First-principles data

the Ru adatom on hcp Ru(10-12), ideal cut, lowest-energy termination by r²SCAN (remark: not checked against measurements; uses lower magnetic states in which it wasn't relaxed) → Vineyard pre-exponential factor of the jump rate along [010] 3.8 THz, imaginary frequency of the transition state for diffusion along [010] (absolute value) 1.8 THz
gaseous MoCl5(NCO), name: pentachloro(isocyanato)molybdenum by r2SCAN-D4//ωB97X-D3(BJ) (remark: not checked against measurements) → vertical ionisation energy (VIE) 10.25 eV, adiabatic IP (cation undergoes rearrangement) 9.56 eV, vertical EA 4.00 eV, EA_ad 4.41 eV, anion VDE 4.32 eV
SiI<sub>2</sub>OC(CH<sub>3</sub>)(CHC(CH<sub>3</sub>)(O))(ads) → acac(ads) + SiI<sub>2</sub>(ads) on NiSi(111) (Ni/Si-terminated), acac: acetylacetonate by optB88-vdW//rev-vdW-DF2 (remark: not checked against measurements; the surface itself rearranges; a bond is so stretched that an adsorbate may be little more than its pieces) → reaction energy with each species adsorbed separately -0.19 eV
wurtzite ZnO (space group P63mc), Se on O's site by HSE06 (remark: the host's gap may be too narrow) → (0/2+) thermodynamic transition level above the valence band edge 0.32 eV, (0/2+) thermodynamic transition level below the conduction band edge 2.23 eV
low-density a-InGaZnO<sub>4</sub> (ρ = 5.53 g/cm³), O atom (bonded to 2 In and 1 Ga; 3.01 Å from the defect) at an O vacancy holding one H (charge -1; as H on metal; the missing O was bonded to 2 In, 1 Ga and 1 Zn; nearest metals Zn at 1.6 Å, In at 2.0 Å, In at 2.7 Å, Ga at 3.3 Å and Zn at 3.4 Å) by LAK on r2SCAN geometries (remark: such values missed their lab check; a learned potential made the glass; metals trap two of the electrons, and in HSE06 such forms are almost never as stable as charge +1; includes a lasting rearrangement of the glass) → ¹⁷O quadrupole coupling C_Q (eQV_zz/h) 3.70 MHz
N on O's site near the interface of amorphous SiO2 on amorphous InGaZnO4 (model 2), 3.5 Å into the amorphous InGaZnO4 from interface 1 by HSE06 (remark: one site in one model; a metastable level; this method missed its lab check) → defect level (+1/0) above E<sub>V</sub> of a-InGaZnO<sub>4</sub> 1.50 eV, defect level (0/-1) above E<sub>V</sub> of a-InGaZnO<sub>4</sub> 0.97 eV
individual Pd atom on a free-standing 1H-MoTe<sub>2</sub> monolayer in which O occupies one Te site of the upper Te plane, where it lands from above, in a periodic sheet of 63 atoms by HSE06+rVV10 on r2SCAN+rVV10 geometries → E<sub>HOMO</sub> − E<sub>vac</sub> (atom side) -5.28 eV, bottom empty electronic level, measured from the vacuum level on the side where the atom sits -3.79 eV
vtms adsorbed on Cu(111), vtms: vinyltrimethylsilane, SiC5H12 by rev-vdW-DF2 → shortest C–Cu bond length between adsorbate and surface 2.21 angstrom, d_C–C of the adsorbed species 1.39 angstrom, longest C-Si bond length in the adsorbate 1.89 angstrom
SiIOCH(CH<sub>2</sub>N(CH<sub>3</sub>)<sub>2</sub>)(CH<sub>3</sub>)* → dmap* + SiI* on Si-terminated NiSi<sub>2</sub>(111), dmap: 1-dimethylamino-2-propoxide by optB88-vdW//rev-vdW-DF2 (remark: the same calculation in rev-vdW-DF2 missed its lab check) → activation barrier relative to the adsorbed reactant 0.27 eV
the gas-phase dissociation Nb(O)Me2 → NbMe2 + O by PBE0-D3(BJ)//ωB97X-D3(BJ) (remark: not checked against measurements) → energy required to break the bond at T = 0 K 7.53 eV
H<sub>2</sub>O on fluorinated bixbyite Y<sub>2</sub>O<sub>3</sub>(111) (3.1 bridging F/nm²), coverage 0.52 per nm², intact by RPA+rSE@PBEsol//r2SCAN+rVV10 (remark: not checked against measurements) → adsorption energy E<sub>ads</sub> (negative = exothermic) -1.04 eV
elementary step CH<sub>3</sub>NC* + O* → CH<sub>2</sub>NC* + OH* on Co(0001) by rev-vdW-DF2 (remark: not checked against measurements) → reaction energy with each species adsorbed separately 0.62 eV
tetragonal LaPt<sub>2</sub>Si<sub>2</sub> (space group P4/nmm, No. 129), r2SCAN structure by HSE06 + Boltzmann transport with a constant relaxation time (remark: the same calculation in r2SCAN missed its lab check on Hall coefficients for a constant mean free path; the mean Hall coefficient's sign depends on the scattering that is assumed; so anisotropic that a polycrystal's value can lie far from the mean) → normal Hall coefficient at 295 K (low field along a, negative for n-type conduction) 1.38 ×10⁻¹⁰ m³/C, ordinary weak-field Hall coefficient at 295 K with the field along the c axis (negative for electron-like carriers) -0.682 ×10⁻¹⁰ m³/C, ordinary Hall coefficient R<sub>0</sub> in the weak-field limit at 295 K, averaged over directions (negative for electron-like carriers) 0.695 ×10⁻¹⁰ m³/C
clean Mo(110), reaction Mo(CO)6 → Mo(CO)5* + CO* at a full inhibitor layer of methanesulfonic acid (bound by MeSO3H → CH3SO3* + ½ H2; 5.9 per nm²), less one molecule per cell,, 1.54 nm² cell by r2SCAN+rVV10 (remark: not checked against measurements; an unconfirmed saddle; the reference layer relaxed to a lower form) → apparent activation energy relative to the separated reactants 0.66 eV, activation barrier relative to the adsorbed state 1.12 eV, ΔE‡ shift of the TS level by the inhibitor (inhibited − uninhibited, best site on each) 5.97 eV
cubic GaP, Tc atom occupying a Ga lattice site, spin magnetic moments of 1 and 0 μB in charge states +1 and 0, respectively by r2SCAN + one-dimensional multiphonon theory with HSE06 coupling (remark: other routes probably dominate; such values missed their lab check badly, and real capture can be far faster) → hole capture cross-section σ<sub>p</sub> at 300 K via direct multiphonon emission, defect charge q = 0 before capture 6e-18 cm²
m-zirconia, point defect Ru<sub>Zr</sub>, in its lowest form at each charge by HSE06 (remark: not checked against measurements) → defect relaxation volume in charge state +1 at E<sub>F</sub> = E<sub>VBM</sub> -2.5 Å³, V<sub>rel</sub> (q = +1, E<sub>F</sub> = CBM) -3.1 Å³
bare amorphous HfO<sub>2</sub> surface, etch step *HfBr + HBr(g) → *HfBr-Br + H (on 1 O) (HBr splitting its H-Br bond; once the site has reacted with 1 HBr), 1.19 nm² cell by RPBE//r2SCAN+rVV10 (remark: not checked against measurements; one patch of a glass that a learned potential made) → reactant adsorption energy before reaction (negative means binding) -0.08 eV
clean W(110), reaction Mo(cht)(CO)3 → Mo(cht)(CO)2* + CO* (Mo(cht)(CO)3 = tricarbonyl(cycloheptatriene)molybdenum) at a full inhibitor layer of 3-hexyne (bound by hexyne → C6H9* + ½ H2; 3.4 per nm²), 1.48 nm² cell by rev-vdW-DF2//r2SCAN+rVV10 (remark: not checked against measurements; an unconfirmed saddle) → apparent activation energy relative to the separated reactants 1.40 eV, activation barrier relative to the adsorbed state 1.92 eV, ΔE‡ shift of the TS level by the inhibitor (inhibited − uninhibited, best site on each) 6.62 eV
Hf–N bond scission in Hf(OH)<sub>3</sub>-NHHf(OH)<sub>3</sub> (oxidized Hf nitride surface cluster) by aqueous HF in the presence of H<sub>3</sub>O⁺, 3 further explicit waters, etchant at 1 mol/L, its parts already together, a path on which the metal first binds the new group by PBE0-D3(BJ)/SMD//B3LYP-D4 (remark: this method missed its lab check; the change with temperature is unreliable; rough, as its top isn't a saddle; the metal has fewer neighbors than in many solids, so may react far more easily than its film; the metal may hold too few waters; ωB97M-V's barriers on metals are below measured ones; forms with a further bridge, which can be much lower, were left out) → log10 of the pseudo-first-order Eyring rate constant per bond in s⁻¹ at 80 °C and 1 mol/L preassociated etchant 3.8
(2×1)-reconstructed Si<sub>0.5</sub>Ge<sub>0.5</sub>(100) surface with each dimer atom capped by a single H, band of the bend of GeH bonded to Ge and two Si (2 modes per cell) at the reacting site before the step Si-H* + HfCl4 → Si-HfCl3* + HCl, 1.2 nm² cell by r2SCAN+rVV10 (remark: one random arrangement of the alloy) → intensity-weighted average harmonic wavenumber 561 cm-1, harmonic frequency with H replaced by D 400 cm-1
a single Au adatom on bare tetragonal W2N(001), of the β-Mo2N type by rev-vdW-DF2 (remark: the surface is metastable, as it has a lower form) → d<sub>min</sub>(adatom–W) at the lowest-energy adsorption site 2.83 angstrom, adatom height at the lowest-energy site, relative to the outermost atom of the clean surface 1.62 angstrom, QTAIM (Bader) charge at the minimum-energy site -0.59 e, magnitude of the adatom's Hirshfeld magnetic moment (spin only) at the lowest-energy site 0.00 Bohr magnetons
amorphous indium gallium zinc oxide with an atomic ratio of In:Ga:Zn = 10:1:1, In atom (neighbours O at 2.04, 2.07, 2.10 and 2.31 Å; H at 1.89 Å; nearest metal In at 3.19 Å; 1.89 Å from the defect) at an O vacancy holding two H (charge 0; as two H on metals; the missing O was bonded to 2 In, 1 Ga and 1 Zn; nearest metals Ga at 2.2 Å, Zn at 2.2 Å, In at 2.2 Å, In at 2.3 Å and In at 3.6 Å) by r²SCAN (remark: not checked against measurements; a learned potential made the glass; with the core hole its sign may differ) → initial-state contribution to the In 1s binding energy shift from the average over In atoms in the defect-free film -0.04 eV, In 1s binding energy shift without final-state effects, relative to the same atom in the absence of the defect 0.14 eV
c-indium oxide, point defect Al<sub>In</sub>, S6-symmetric In site, neutral by r2SCAN + T-matrix and Boltzmann transport (remark: this method missed its lab check) → lattice thermal conductivity (LTC) with 1 × 10^17 defects/cm^3 at T = 300 K 13.4 W/(m·K), lattice thermal conductivity κ<sub>L</sub> (300 K, 1e18 defects/cm³) 13.4 W/(m·K), κ<sub>lat</sub>(300 K) at a defect concentration of 1×10¹⁹ cm⁻³ 13.3 W/(m·K), lattice contribution to the thermal conductivity at 300 K with 1 × 10²⁰ defects per cm³ 12.6 W/(m·K), k<sub>L</sub> (300 K, defect conc. 1e21 cm⁻³) 9.45 W/(m·K)
amorphous indium gallium zinc oxide with an atomic ratio of In:Ga:Zn = 1:3:2, O atom (neighbours Ga at 1.93 Å (which has 4 O), Ga at 1.96 Å (3 O), Ga at 2.01 Å (4 O), In at 2.41 Å (5 O); 2.36 Å from the defect) at an O vacancy (charge 0; the missing O was bonded to 3 Ga; nearest metals Ga at 1.4 Å, Ga at 1.7 Å, Ga at 2.1 Å, Ga at 3.5 Å and Ga at 3.5 Å) by r²SCAN (remark: such values missed their lab check; a learned potential made the glass) → ¹⁷O quadrupole coupling C_Q (eQV_zz/h) -3.94 MHz, η<sub>Q</sub> 0.34
cubic AuAl<sub>2</sub> (purple plague) (space group Fm-3m, No. 225), one C atom captured by the Au monovacancy, C next to 6 Al, including the vacancy's formation, C taken from diamond, removed Au referred to the pure element by r2SCAN+rVV10 on rescaled r2SCAN geometries (remark: not checked against measurements) → solution energy without ZPE correction 3.54 eV
hexagonal niobium diboride, r2SCAN structure by r2SCAN + Boltzmann transport with a constant mean free path (remark: not checked against measurements) → three-axis average of the transverse orbital MR at a field-mean free path product of 100 T nm 1.0 %, three-axis average of the transverse orbital MR at a field-mean free path product of 1000 T nm 24 %, longitudinal orbital magnetoresistance Δρ/ρ at Bℓ = 100 T nm, averaged over three axes 0.41 %, longitudinal orbital magnetoresistance Δρ/ρ at Bℓ = 1000 T nm, averaged over three axes 13 %
CH<sub>3</sub>C(CH<sub>2</sub>)CCH adsorbed on Ru/Si-terminated CsCl-type RuSi(110) by rev-vdW-DF2 (remark: this method missed its lab check) → E<sub>ads</sub> (negative if bound) -2.48 eV, formation energy with CH<sub>4</sub>(g) and H<sub>2</sub>(g) as reference states 4.90 eV
amorphous SiO<sub>2</sub> film surface with an areal OH density of 4.1/nm², reaction O-[C6H15Si]* + MoCl5 → O-MoCl4* + [C6H15Si]Cl at a full inhibitor layer of butyl(dimethylamino)dimethylsilane (bound by SiMe2(nBu)(NMe2) + H* → SiC6H15* + C2H7N; 2.1 per nm²), 1.45 nm² cell, gas at 10 Pa by transition-state theory on HSE06-D3(BJ)//r2SCAN+rVV10 (remark: not checked against measurements; an unconfirmed saddle; one patch of a glass that a learned potential made; the separated products may be too high; the slab has a lower form; with estimated vibrations) → log10 of the net rate per site in s⁻¹ at 250 °C, for this reaction in the absence of competing ones -17.6, log10 of the net rate per site in s⁻¹ at 400 °C, for this reaction in the absence of competing ones -13.8, log10 of the net rate per site in s⁻¹ at 550 °C, for this reaction in the absence of competing ones -11.4
Al(CH<sub>3</sub>)<sub>2</sub>(ads) on (Al,Ni)-terminated NiAl(110) with Cl preadsorbed at 7.5 nm⁻², 0.94 nm² cell by rev-vdW-DF2 (remark: this method missed its lab check on clean surfaces; the layer rearranges into a higher form than its reference, and a lower one may exist) → energy of formation from Al(s), CH<sub>4</sub>(g) and H<sub>2</sub>(g) 0.25 eV, ΔE<sub>ads</sub> relative to the clean surface (positive = weaker adsorption) 0.04 eV
the reaction SiCl2F* → SiCl2* + F* on Co/Si-terminated CoSi(100) by RPBE//rev-vdW-DF2 (remark: not checked against measurements) → reaction energy with each species adsorbed separately 0.54 eV
freestanding MgO thin film with (100) surfaces and 8 cation layers derived from the Fm-3m rocksalt structure, 2×2 cell, with 2 HCl taken up on each face per 35 Å² cell by one-shot HSE06 on r2SCAN+rVV10 orbitals and geometries (remark: this method missed its lab check; sensitive to the arrangement of H; the k-mesh can miss a band edge) → ionisation energy from the bulk band edge (face with the higher vacuum level) 10.52 eV, bulk-based ionization potential (IP) of the surface with lower E<sub>vac</sub> 8.88 eV
tetragonal zirconium trialuminide, D023 structure by r²SCAN (remark: not checked against measurements) → Zr s-state weight in the summed PDOS at E<sub>F</sub> 1 %, PDOS_Zr-p(E<sub>F</sub>)/ΣPDOS(E<sub>F</sub>) 1 %, percentage Zr d character of the projected density of states at the Fermi level 58 %, Al s-state weight in the summed PDOS at E<sub>F</sub> 6 %, PDOS_Al-p(E<sub>F</sub>)/ΣPDOS(E<sub>F</sub>) 32 %, percentage Al d character of the projected density of states at the Fermi level 3 %